Simulation summary

Ag₂NiCoLa₆ (R3̄)
functional: r2SCAN meta-GGA
ε2^inter(3 eV): 11
ε2^inter(5 eV): 5.5

Pd2TiSb (P4/mmm)
functional: r2SCAN meta-GGA
ε2^inter(3 eV): 20
ε2^inter(5 eV): 7.0

In5Al (P4/mmm)
functional: r2SCAN meta-GGA
ε2^inter(3 eV): 3.4
ε2^inter(5 eV): 0.74

Pt₃PdTe₈ (C2/m)
functional: r2SCAN+rVV10
ε2^inter(3 eV): 9.4
ε2^inter(5 eV): 5.6